Pt₅Ag₃ (space group C2/m) by r2SCAN → ratio of absorption cross-section to particle volume for a small sphere suspended in water at wavelengths of 400 to 700 nm 17 μm²/μm³, ratio of absorption cross-section to particle volume for a small sphere suspended in water at wavelengths of 700 to 1350 nm 3.1 μm²/μm³
HfNiZn11 (space group C2/m) by r2SCAN → interband part of Im ε(ω) at a photon energy of 3 eV 23, interband part of Im ε(ω) at a photon energy of 5 eV 7.4
Ni2TeO6 (space group P42/mnm) by r2SCAN+U → total magnetic moment per atom 0.2 μ_B/atom
CaZrNi2 (space group P4/mmm) by r2SCAN → shortest Ni–Ni distance 2.64 Å, minimum Zr–Ni interatomic distance 2.66 Å, minimum Ca–Ni interatomic distance 3.13 Å
K₂AuBr₂Cl₂ (space group Fmmm) by r2SCAN+rVV10 → magnitude of the Au spin magnetic moment with spin-orbit coupling 0.36 μB
inverse spinel CoGa₂O₄ (space group Imma) by r2SCAN+U → shear elastic modulus 87.2 GPa, E-modulus 229 GPa, ν 0.31, ρ 6.06 g cm⁻³, bulk modulus under hydrostatic loading 205 GPa, universal elastic anisotropy index 0.36
MnPd2Ag (space group P4/mmm) by r2SCAN → plasma energy 6.02 eV, root-mean-square Fermi velocity 8.94 ×10⁵ m/s, product of resistivity and mean free path 13.0 ×10⁻¹⁶ Ω m², min. plasma freq. 5.99 eV, maximum plasma energy ħω_p 6.08 eV, product of bulk resistivity and mean free path (ρ0λ) along the optimal axis 12.9 ×10⁻¹⁶ Ω m²
Pd₂Al (space group Pnma) by r2SCAN → minimum Pd–Al interatomic distance 2.55 Å